{"compound": "BaMgVF6", "space_group": "P21/c, monoclinic", "method": "r²SCAN+U", "crystal density [g cm⁻³]": 4.21, "E_compound − E_competing phases [meV atom⁻¹]": 22}
{"compound": "Ca3Y2Sb4", "space_group": "P21, monoclinic", "method": "DFT (r2SCAN)", "crystal density [g cm⁻³]": 4.82, "E_coh per atom [eV per atom]": 4.03}